First-principles data

formula	symmetry	theory	calculated optical absorption onset relative to E_g [eV]	direct absorption edge (α = 10 μm⁻¹) [eV]	α at 589 nm (direct transitions only) [per μm]	limiting efficiency of a 0.5-micrometre-thick solar cell based on the direct absorption spectrum [%]
monoclinic AsP5	Cm	r2SCAN+rVV10 shifted to the HSE06 gap	0.04	2.42	6.7	22.5
orthorhombic Cr2YSrO8	F222	r2SCAN+U shifted to the HSE06 gap	0.25	1.77	2.7	16.5
trigonal LaTlI	P-3m1	r2SCAN shifted to the HSE06 gap + SOC	0.54	1.40	35	7.4
tetragonal ordered Cd0.8Zn0.2O	I4	r2SCAN shifted to the HSE06 gap	1.42	2.99	0.00	5.2